{"compound": "BaSr3S4", "space_group": "P4/mmm", "system": "(110) surface, 12.2 Å film", "method": "hybrid DFT (HSE06)", "surface energy per unit area [J/m²]": 0.36}
{"compound": "Sr2Pt4AlSi3", "space_group": "C222", "system": "barium replacing strontium, 1 of 6 replaced", "method": "DFT-PBEsol", "lattice parameter along the a axis [Å]": 6.040, "b lattice parameter [Å]": 6.038, "c-axis lattice parameter [Å]": 10.10, "mean dopant–neighbour distance over the 16 closest atoms [Å]": 3.309, "relative variation of the volume per atom [%]": 1.019}
{"compound": "monoclinic silver(I) carbonate", "method": "vdW-DF2", "ΔHf [eV per atom]": -0.97, "lab value": "formation enthalpy = -506.14 kJ/mol, or -0.8743 eV/atom (298 K)"}
{"compound": "NiTeS", "system": "nanosheet", "method": "HISS", "remark": "doubtful", "electron affinity χ [eV]": 4.38}
{"compound": "Sr2MgBi2", "space_group": "Cmc2_1", "system": "(100) facet, d_slab = 7.3 Å", "method": "hybrid DFT (HSE06)", "valence band maximum below the vacuum level [eV]": 3.98}
{"compound": "Rh5Te8", "space_group": "P-3m1", "system": "Cl substituting for Te (3-fold site), 1 in 16", "method": "DFT (r2SCAN)", "lattice parameter along the a axis [Å]": 7.909, "c-axis lattice parameter [Å]": 5.653, "mean dopant–neighbour distance over the 3 closest atoms [Å]": 2.589, "relative variation of the volume per atom [%]": 0.051}
{"compound": "CaPtH4", "space_group": "Immm", "system": "(100) surface, 3.9 Å film", "method": "hybrid DFT (HSE06)", "surface energy per unit area [J/m²]": 0.36}
{"compound": "Nb6FePd", "space_group": "Pm-3", "method": "DFT-PBEsol", "atomic volume [Å³ per atom]": 16.3}
{"compound": "InSbSSe2", "space_group": "P3m1", "system": "sheet, 2 layers", "method": "DFT (LDA)", "remark": "doubtful", "valence band maximum below the vacuum level [eV]": 4.85}
{"compound": "ordered Zn0.25Hg0.75Te", "space_group": "Pmn2_1", "method": "DFT-PBEsol", "atomic volume [Å³ per atom]": 32.8}
{"compound": "PtAu2Zn", "space_group": "I-4m2", "system": "manganese replacing platinum, 1 of 8 replaced", "method": "DFT-PBEsol", "D(E) averaged from about 0.4 eV below to about 0.4 eV above EF [states/eV per atom]": 0.307, "spin polarization near the Fermi level [%]": -14.64, "total spin moment per cell [Bohr magnetons]": 4.128, "maximum site-projected spin moment [Bohr magnetons]": 3.943}
{"compound": "Y4RuIr2", "space_group": "R-3m", "system": "neutral Y-on-Ru antisite, 28-atom cell, from the pure elements", "method": "hybrid DFT (HSE06)", "remark": "doubtful: it includes the strain energy of another functional's geometry", "defect formation energy [eV]": 2.08}
{"compound": "ZrGe3", "space_group": "Cmcm", "method": "r2SCAN+SOC", "theoretical band-gap energy [eV]": 0.00}
{"compound": "CuAl2-type diiron boride", "method": "optB86b-vdW", "remark": "doubtful: it includes the strain energy of another functional's geometry", "ΔHf [eV per atom]": -0.33, "lab value": "formation enthalpy = -71.13 kJ/mol (298 K)"}
{"compound": "Y3C", "space_group": "R-3m", "system": "(11-20) facet, d_slab = 5.3 Å", "method": "rMS-RPBEl", "remark": "doubtful: it includes the strain energy of another functional's geometry", "surface energy per unit area [J/m²]": 1.17}
{"compound": "ordered Hg0.4Zn0.6Se", "space_group": "Imm2", "system": "(100) facet, d_slab = 8.2 Å", "method": "DFT-PBEsol", "electron affinity χ [eV]": 4.35}